Computed values

GGA-PBEsol predicts that the (110) facet of SrCaAuAg [F-43m, #216] (5.2 Å thin film) has a workfunction of 2.44 eV.
HSE predicts that the point defect F_{Cl} in LuWO4Cl [P-1, #2] (on 1 of 4 sublattice sites) has a calculated widest band gap in the vicinity of the Fermi level of 4.803 eV and a calculated electronic gap between occupied and empty levels of 4.803 eV.
r²SCAN gives the point defect Ni_{Pd} in MgSc4PdCu2 [R-3m, #166] (on 1 of 4 sublattice sites) a substitutional energy of 0.89 eV.
DD-PBE0 gives the point defect Br_{Te} (6-fold site) in Te4O9 [R-3, #148] (on 1 of 8 sublattice sites) a calculated widest band gap in the vicinity of the Fermi level of 2.230 eV, a calculated electronic gap between occupied and empty levels of 1.167 eV, a net spin magnetisation per cell of 0.996 Bohr magnetons and a largest single-site spin moment (m_max) of 0.172 Bohr magnetons.